Computed values

1. trigonal Al2BP2As in P3m1, neutral boron-site vacancy (V(B)), calculated in a cell of 54 atoms: r2SCAN maximum atomic displacement in the host lattice 0.310 Å
2. In3Sn in Pm-3m, neutral C interstitial, 32-atom cell: r2SCAN maximum atomic displacement in the host lattice 0.276 Å
3. monoclinic AlInSc4N6 in P2/m, neutral oxygen interstitial (O(i)), calculated in a cell of 24 atoms: r2SCAN maximum atomic displacement in the host lattice 0.549 Å
4. tetragonal PtCo2Ti in P42/mmc, neutral hydrogen interstitial (H(i)), calculated in a cell of 32 atoms: PBEsol maximum atomic displacement in the host lattice 0.097 Å
5. orthorhombic In2Sc2Y3N7 in Imm2, neutral oxygen interstitial (O(i)), calculated in a cell of 28 atoms: r2SCAN maximum atomic displacement in the host lattice 0.586 Å
6. rhombohedral Mo3NbTi4C4 in R3m, neutral hydrogen interstitial (H(i)), calculated in a cell of 24 atoms: r2SCAN maximum atomic displacement in the host lattice 0.006 Å
7. cubic NbTiBa2O6 in Fm-3m, neutral hydrogen interstitial (H(i)), calculated in a cell of 30 atoms: r2SCAN maximum atomic displacement in the host lattice 0.203 Å
8. trigonal TiHf3SSe7 in P3m1, neutral lithium interstitial (Li(i)), calculated in a cell of 36 atoms: r²SCAN+D3(BJ) maximum atomic displacement in the host lattice 0.139 Å
9. orthorhombic AuKRbP in Ama2, neutral hydrogen interstitial (H(i)), calculated in a cell of 32 atoms: r2SCAN maximum atomic displacement in the host lattice 0.149 Å
10. trigonal Sc3Si5 in P31m, neutral hydrogen interstitial (H(i)), calculated in a cell of 24 atoms: r2SCAN maximum atomic displacement in the host lattice 0.168 Å
11. TaCo2B4 in Immm, neutral O interstitial, 35-atom cell: PBEsol maximum atomic displacement in the host lattice 0.393 Å
12. tetragonal Ga3Zn4PdLa2 in P-4m2, neutral zinc interstitial (Zn(i)), calculated in a cell of 30 atoms: r2SCAN maximum atomic displacement in the host lattice 2.654 Å
13. NbSi4C5 in I-4m2, neutral C vacancy (site 2 of 3), 50-atom cell: r2SCAN (remark: doubtful: the cells may differ in a second way, such as a distortion that only some of them made, so their differences needn't come from the stated change) maximum atomic displacement in the host lattice 0.159 Å
14. LiRaFeF6 in P312, neutral Ra interstitial, 27-atom cell: r2SCAN maximum atomic displacement in the host lattice 0.679 Å
15. tetragonal Cu2TiGe in P4/mmm, neutral boron interstitial (B(i)), calculated in a cell of 32 atoms: r2SCAN maximum atomic displacement in the host lattice 1.310 Å
16. tetragonal Pb4SSe3 in P4/mmm, neutral selenium interstitial (Se(i)), calculated in a cell of 32 atoms: r2SCAN maximum atomic displacement in the host lattice 1.147 Å
17. hexagonal GaZnCu6 in P-6m2, neutral hydrogen interstitial (H(i)), calculated in a cell of 24 atoms: r2SCAN maximum atomic displacement in the host lattice 0.134 Å
18. tetragonal ZnLaSi in I41md, neutral hydrogen interstitial (H(i)), calculated in a cell of 30 atoms: r2SCAN maximum atomic displacement in the host lattice 0.034 Å
19. cubic SnBaO3 in Pm-3m, neutral barium interstitial (Ba(i)), calculated in a cell of 40 atoms: r2SCAN maximum atomic displacement in the host lattice 0.641 Å
20. USb2 in P4/nmm, neutral Sb interstitial, 24-atom cell: PBEsol (remark: doubtful: the cell, or its vacuum, may be too small for this result) maximum atomic displacement in the host lattice 1.421 Å
21. MnVP2O8F2 in P-1, neutral O vacancy (site 2 of 4), 28-atom cell: HSE06 maximum atomic displacement in the host lattice 1.369 Å
22. monoclinic TaAs2 in C2/m, neutral phosphorus interstitial (P(i)), calculated in a cell of 36 atoms: r2SCAN maximum atomic displacement in the host lattice 0.278 Å
23. orthorhombic Ga3PtSc2YGe2 in Amm2, neutral hydrogen interstitial (H(i)), calculated in a cell of 36 atoms: r2SCAN maximum atomic displacement in the host lattice 0.098 Å
24. GaAl6BN8 in F-43m, neutral Ga interstitial, 32-atom cell: r2SCAN maximum atomic displacement in the host lattice 1.371 Å
25. tetragonal MgCa3Ba4 in P4/mmm, neutral hydrogen interstitial (H(i)), calculated in a cell of 32 atoms: PBEsol maximum atomic displacement in the host lattice 0.147 Å
26. monoclinic In3Au8 in C2/m, neutral hydrogen interstitial (H(i)), calculated in a cell of 33 atoms: r2SCAN maximum atomic displacement in the host lattice 0.213 Å
27. orthorhombic H2HgNCl in Pmma, neutral nitrogen interstitial (N(i)), calculated in a cell of 40 atoms: rVV10 maximum atomic displacement in the host lattice 1.843 Å
28. monoclinic In2Au3Sb in C2/m, neutral hydrogen interstitial (H(i)), calculated in a cell of 36 atoms: r2SCAN maximum atomic displacement in the host lattice 0.237 Å
29. orthorhombic Sn2Zn2La3 in Immm, neutral tin-site vacancy (V(Sn)), calculated in a cell of 35 atoms: r2SCAN maximum atomic displacement in the host lattice 0.074 Å
30. monoclinic Sn4GeSi7 in Cm, neutral silicon-site vacancy (V(Si)) (site 2 of 7), calculated in a cell of 36 atoms: r2SCAN maximum atomic displacement in the host lattice 2.237 Å
31. Hf3Cu4Si4 in C2/m, neutral H interstitial, 33-atom cell: r2SCAN maximum atomic displacement in the host lattice 0.056 Å
32. rhombohedral InAgPd2Sc4 in R-3m, neutral hydrogen interstitial (H(i)), calculated in a cell of 32 atoms: r2SCAN maximum atomic displacement in the host lattice 0.249 Å